Calculated properties

InAs (F-43m) with Mn on 3.12% of the In sites (5.6×10²⁰ cm⁻³), periodic array of neutral dopants, at the undoped r2SCAN+rVV10 lattice, no spin-orbit coupling; LAK on r2SCAN geometries (remark: not checked against measurements); mean energy of the minority-spin Mn d level in the conduction band above the valence band edge: 2.25 eV; bottom of the Mn d level in the conduction band in the minority-spin channel, referenced to the valence band maximum: 1.97 eV; top of the spin-minority Mn d states lying in the conduction band relative to the valence band maximum: 3.07 eV; degree of filling of the minority-spin manganese d impurity level lying in the conduction band: 0.0 %; fraction on the manganese atom of the minority-spin Mn d level in the conduction band: 45 %